DFT results

| Crystal | System | Functional | Remark | Total electron-impact ionization cross section at 70 eV [Å²] | Total electron-impact ionization cross section at 100 eV [Å²] | Total electron-impact ionization cross section at 200 eV [Å²] | Total electron-impact ionization cross section at 500 eV [Å²] | Total electron-impact ionization cross section at 1000 eV [Å²] |
|---|---|---|---|---|---|---|---|---|
| gaseous CoCl2(py) | name: dichloro(pyridine)cobalt | binary-encounter-Bethe (BEB) theory on Hartree-Fock orbitals with an ωB97M-V threshold | not checked against measurements; its ionization threshold is unsure; Hartree-Fock's electronic state may differ from DFT's | 19.9 | 19.6 | 16.0 | 9.67 | 5.96 |
| gaseous Pt(OAc)2 | name: bis(acetato)platinum | binary-encounter-Bethe (BEB) theory on Hartree-Fock orbitals with an ωB97M-V threshold | not checked against measurements; Hartree-Fock's electronic state may differ from DFT's | 18.4 | 18.8 | 15.9 | 9.87 | 6.12 |
| gaseous HfCl3(NEt2) | name: trichloro(diethylamido)hafnium | binary-encounter-Bethe (BEB) theory on Hartree-Fock orbitals with an ωB97M-V threshold | not checked against measurements; Hartree-Fock's electronic state may differ from DFT's | 24.6 | 24.0 | 19.0 | 11.1 | 6.73 |
| gaseous PHMe | name: hydrido(methyl)phosphorus | binary-encounter-Bethe (BEB) theory on Hartree-Fock orbitals with an ωB97M-V threshold | not checked against measurements | 7.16 | 6.72 | 5.06 | 2.85 | 1.70 |
| gaseous InFBr | name: bromofluoroindium | binary-encounter-Bethe (BEB) theory on Hartree-Fock orbitals with an ωB97M-V threshold | not checked against measurements | 8.40 | 8.28 | 6.85 | 4.24 | 2.64 |
| gaseous Te(tBu) | name: (tert-butyl)tellurium | binary-encounter-Bethe (BEB) theory on Hartree-Fock orbitals with an ωB97M-V threshold | not checked against measurements | 15.8 | 15.0 | 11.4 | 6.51 | 3.90 |
| gaseous AlMe3(OH2) | name: aquatrimethylaluminium | binary-encounter-Bethe (BEB) theory on Hartree-Fock orbitals with an ωB97M-V threshold | not checked against measurements | 14.8 | 14.2 | 11.1 | 6.42 | 3.87 |
| gaseous CuBr | name: copper monobromide | binary-encounter-Bethe (BEB) theory on Hartree-Fock orbitals with an ωB97M-V threshold | not checked against measurements; its ionization threshold is unsure; Hartree-Fock's electronic state may differ from DFT's | 7.75 | 7.52 | 6.20 | 3.95 | 2.52 |
| gaseous AlMe2(NH2) | name: amidodimethylaluminium | binary-encounter-Bethe (BEB) theory on Hartree-Fock orbitals with an ωB97M-V threshold | not checked against measurements | 11.9 | 11.4 | 8.85 | 5.09 | 3.06 |
| gaseous Mo(CO)2(PF3) | name: dicarbonyl(trifluorophosphine)molybdenum | binary-encounter-Bethe (BEB) theory on Hartree-Fock orbitals with an ωB97M-V threshold | not checked against measurements; Hartree-Fock's electronic state may differ from DFT's | 15.5 | 15.9 | 13.6 | 8.57 | 5.35 |
| gaseous ZnH(NH2) | name: amidohydridozinc | binary-encounter-Bethe (BEB) theory on Hartree-Fock orbitals with an ωB97M-V threshold | not checked against measurements | 6.00 | 5.95 | 5.03 | 3.25 | 2.09 |
| gaseous PbH3 | name: lead trihydride | binary-encounter-Bethe (BEB) theory on Hartree-Fock orbitals with an ωB97M-V threshold | not checked against measurements; too low, as an outer core shell is left out | 5.72 | 5.14 | 3.63 | 1.95 | 1.14 |
| gaseous PH2Me | name: methylphosphine | binary-encounter-Bethe (BEB) theory on Hartree-Fock orbitals with an ωB97M-V threshold | not checked against measurements | 7.37 | 6.96 | 5.27 | 2.98 | 1.78 |
| gaseous ReF3 | name: rhenium trifluoride | binary-encounter-Bethe (BEB) theory on Hartree-Fock orbitals with an ωB97M-V threshold | not checked against measurements; Hartree-Fock's electronic state may differ from DFT's | 6.74 | 7.12 | 6.43 | 4.21 | 2.68 |
| gaseous HNEtMe | name: ethylmethylamine | binary-encounter-Bethe (BEB) theory on Hartree-Fock orbitals with an ωB97M-V threshold | not checked against measurements | 10.8 | 10.6 | 8.44 | 4.96 | 3.00 |
| gaseous Si(allyl)(OMe)3 | name: (allyl)trimethoxysilane | binary-encounter-Bethe (BEB) theory on Hartree-Fock orbitals with an ωB97M-V threshold | not checked against measurements | 21.8 | 21.7 | 17.7 | 10.6 | 6.50 |
| gaseous InMe2(vinyl) | name: dimethyl(vinyl)indium | binary-encounter-Bethe (BEB) theory on Hartree-Fock orbitals with an ωB97M-V threshold | not checked against measurements | 15.2 | 14.8 | 11.8 | 7.01 | 4.29 |
| gaseous Si(CH2Ph)(OMe)3 | name: (benzyl)trimethoxysilane | binary-encounter-Bethe (BEB) theory on Hartree-Fock orbitals with an ωB97M-V threshold | not checked against measurements | 29.4 | 29.1 | 23.6 | 14.1 | 8.60 |
| gaseous GeMeF2 | name: difluoro(methyl)germanium | binary-encounter-Bethe (BEB) theory on Hartree-Fock orbitals with an ωB97M-V threshold | not checked against measurements | 7.07 | 7.23 | 6.17 | 3.85 | 2.39 |
| gaseous Ta(O)H2 | name: dihydridooxotantalum | binary-encounter-Bethe (BEB) theory on Hartree-Fock orbitals with an ωB97M-V threshold | not checked against measurements; Hartree-Fock's electronic state may differ from DFT's | 6.83 | 6.66 | 5.36 | 3.20 | 1.96 |
| gaseous Te(SiMe3) | name: (trimethylsilyl)tellurium | binary-encounter-Bethe (BEB) theory on Hartree-Fock orbitals with an ωB97M-V threshold | not checked against measurements | 17.2 | 16.1 | 12.1 | 6.82 | 4.06 |
| gaseous TaOBr2 | name: dibromooxotantalum | binary-encounter-Bethe (BEB) theory on Hartree-Fock orbitals with an ωB97M-V threshold | not checked against measurements; Hartree-Fock's electronic state may differ from DFT's | 12.5 | 12.1 | 9.49 | 5.54 | 3.35 |
| gaseous GaBrI | name: bromoiodogallium | binary-encounter-Bethe (BEB) theory on Hartree-Fock orbitals with an ωB97M-V threshold | not checked against measurements | 12.0 | 11.1 | 8.35 | 4.82 | 2.94 |
| gaseous BCl2(acac) | name: (acetylacetonato)dichloroborane | binary-encounter-Bethe (BEB) theory on Hartree-Fock orbitals with an ωB97M-V threshold | not checked against measurements | 20.6 | 20.3 | 16.4 | 9.76 | 5.95 |